Calculated properties

When a Si dopant on an In site (Si_{In}) in InAs (charge +1, no free-carrier scattering, 1e20 defects/cm³) is calculated with r2SCAN + T-matrix and Boltzmann transport (remark: this method missed its lab check on dopants that give free carriers; the defect's scattering is probably a little low; the host's gap nearly or wholly closes in this functional), the lattice thermal conductivity at 300 K with defect scattering from force-constant changes only is 19.1 W/m-K. We ran HSE06 (partly with r2SCAN force constants) + T-matrix and Boltzmann transport on a Li dopant on a C site (Li_{C}) in 4H-SiC (4H polytype, quasi-cubic (k) C site, charge -1, Li relaxed off the site, like an interstitial beside a vacancy, no free-carrier scattering, 1e20 defects/cm³) (remark: the same calculation in r2SCAN missed its lab check on dopants that give free carriers; the defect's scattering is probably a little low; from a small supercell, whose images affect the defect strongly) and found that its lattice thermal conductivity perpendicular to the c axis at 300 K is 219 W/m-K and its κL ∥ c at 300 K is 194 W/m-K. We ran HSE06 (partly with r2SCAN force constants) + T-matrix and Boltzmann transport on a Na interstitial (Na_{i}) in zincblende GeSi (F-43m) (ordered model, charge +1, no free-carrier scattering, 1e20 defects/cm³) (remark: the same calculation in r2SCAN missed its lab check on dopants that give free carriers; the real, disordered material conducts heat much less well) and found that its kL (T = 300 K, boundary scattering length 20 nm) is 8.32 W/m-K, its kL (T = 300 K, boundary scattering length 100 nm) is 19.3 W/m-K and its kL (T = 300 K, boundary scattering length 1000 nm) is 45.4 W/m-K. When a P dopant on a B site (P_{B}) in cubic BAs (neutral) is calculated with r2SCAN + T-matrix and Boltzmann transport (remark: this method missed its lab check; rough, as it's largely extrapolated to long waves; rough, as its electronic state depends on the k-points), the lattice thermal conductivity at 300 K for a defect concentration of 1 × 10²¹ cm⁻³ is 22.5 W/m-K. We ran HSE06 (partly with r2SCAN force constants) + T-matrix and Boltzmann transport on a P dopant on a Ga site (P_{Ga}) in GaAs (neutral, 1e20 defects/cm³) (remark: the same calculation in r2SCAN missed its lab check; from a small supercell, whose images affect the defect strongly; the force constants are rough) and found that its kL (T = 300 K, boundary scattering length 20 nm) is 5.22 W/m-K, its kL (T = 300 K, boundary scattering length 100 nm) is 8.87 W/m-K and its kL (T = 300 K, boundary scattering length 1000 nm) is 12.1 W/m-K. When Mo on Ga's site in wurtzite GaN (P63mc) (charge +1, 2 unpaired electrons, no free-carrier scattering, 1e20 defects/cm³, averaged over directions) is calculated with r2SCAN + T-matrix and Boltzmann transport (remark: this method missed its lab check on dopants that give free carriers; leaves out scattering by the defect's spin or reorientation), the κ_lat at 300 K with the defects modeled as pure mass disorder is 202 W/m-K. We ran r2SCAN + T-matrix and Boltzmann transport on a P dopant on a N site (P_{N}) in BN (F-43m) (neutral, 1e20 defects/cm³) (remark: this method missed its lab check) and found that its kL (T = 300 K, boundary scattering length 20 nm) is 57.7 W/m-K, its kL (T = 300 K, boundary scattering length 100 nm) is 150 W/m-K and its kL (T = 300 K, boundary scattering length 1000 nm) is 316 W/m-K. We ran r2SCAN + T-matrix and Boltzmann transport on S on a lattice site (S_{Si}) in Si (charge +1, 1 unpaired electron, no free-carrier scattering, 1e20 defects/cm³) (remark: this method missed its lab check on dopants that give free carriers; leaves out scattering by the defect's spin or reorientation) and found that its κ_lat at 300 K with the defects modeled as pure mass disorder is 163 W/m-K and its lattice thermal conductivity at 300 K with defect scattering from force-constant changes only is 61.2 W/m-K. When a Nb dopant on a Ga site (Nb_{Ga}) in ZnInGaO4 (R3m) (ordered model, charge +2, no free-carrier scattering, 1e20 defects/cm³, averaged over directions) is calculated with HSE06 (partly with r2SCAN force constants) + T-matrix and Boltzmann transport (remark: the same calculation in r2SCAN missed its lab check on dopants that give free carriers; the real, disordered material conducts heat much less well), the κ_lat at 300 K with the defects modeled as pure mass disorder is 25.2 W/m-K. We ran HSE06 (partly with r2SCAN force constants) + T-matrix and Boltzmann transport on interstitial H in wurtzite AlN (P63mc) (charge -1, no free-carrier scattering, 1e20 defects/cm³, averaged over directions) (remark: the same calculation in r2SCAN missed its lab check on dopants that give free carriers; the defect's scattering is probably a little low) and found that its kL (T = 300 K, boundary scattering length 20 nm) is 33.1 W/m-K, its kL (T = 300 K, boundary scattering length 100 nm) is 82.2 W/m-K and its kL (T = 300 K, boundary scattering length 1000 nm) is 167 W/m-K. We ran HSE06 (partly with r2SCAN force constants) + T-matrix and Boltzmann transport on O on P's site in zinc-blende BP (F-43m) (neutral, 1 unpaired electron) (remark: the same calculation in r2SCAN missed its lab check; leaves out scattering by the defect's spin or reorientation; from a small supercell, whose images affect the defect strongly) and found that its κph (T = 300 K, n_def = 1 × 10¹⁷ cm⁻³) is 535 W/m-K, its lattice thermal conductivity (LTC) with 1 × 10^18 defects/cm^3 at T = 300 K is 527 W/m-K, its κL at 300 K with 1 × 10¹⁹ defects/cm³ is 463 W/m-K, its phonon thermal conductivity at 300 K and a defect density of 1 × 10²⁰ cm⁻³ is 260 W/m-K and its lattice thermal conductivity at 300 K for a defect concentration of 1 × 10²¹ cm⁻³ is 91.7 W/m-K. When a Sb dopant on an In site (Sb_{In}) in InP (charge +1, 1 unpaired electron, no free-carrier scattering, 1e20 defects/cm³) is calculated with PBEsol (partly with r2SCAN force constants) + T-matrix and Boltzmann transport (remark: the same calculation in r2SCAN missed its lab check on dopants that give free carriers; the defect's scattering is probably a little low; leaves out scattering by the defect's spin or reorientation; from a small supercell, whose images affect the defect strongly), the lattice thermal conductivity at 300 K with defect scattering from force-constant changes only is 20.2 W/m-K. When a Zn interstitial (Zn_{i}) in C (Fd-3m) (charge +2, no free-carrier scattering, 1e20 defects/cm³) is calculated with r2SCAN + T-matrix and Boltzmann transport (remark: this method missed its lab check on dopants that give free carriers; may not be converged in the phonon mesh), the LTC at 300 K with the defect modelled as massless and altering only the interatomic force constants is 394 W/m-K. When a N dopant on an O site (N_{O}) in α-Ga2O3 (charge -1, no free-carrier scattering, 1e20 defects/cm³, averaged over directions) is calculated with HSE06 (partly with r2SCAN force constants) + T-matrix and Boltzmann transport (remark: the same calculation in r2SCAN missed its lab check on dopants that give free carriers; the defect's scattering is probably a little low), the lattice thermal conductivity at 300 K with defect scattering from force-constant changes only is 14.4 W/m-K. When Y on Si's site in beta-Si3N4 (P63/m) (charge -1, no free-carrier scattering, 1e20 defects/cm³, averaged over directions) is calculated with r2SCAN + T-matrix and Boltzmann transport (remark: this method missed its lab check on dopants that give free carriers; the defect's scattering is probably a little low; this method makes the pure crystal's conductivity far too high), the kL (T = 300 K, boundary scattering length 20 nm) is 15.6 W/m-K, the kL (T = 300 K, boundary scattering length 100 nm) is 25.4 W/m-K and the kL (T = 300 K, boundary scattering length 1000 nm) is 35.3 W/m-K. We ran HSE06 (partly with r2SCAN force constants) + T-matrix and Boltzmann transport on an As dopant on a Ge site (As_{Ge}) in rutile GeO2 (charge +1, no free-carrier scattering, 1e20 defects/cm³, averaged over directions) (remark: the same calculation in r2SCAN missed its lab check on dopants that give free carriers; the change in the bonds probably reaches beyond the atoms calculated) and found that its κ_lat at 300 K with the defects modeled as pure mass disorder is 52.4 W/m-K.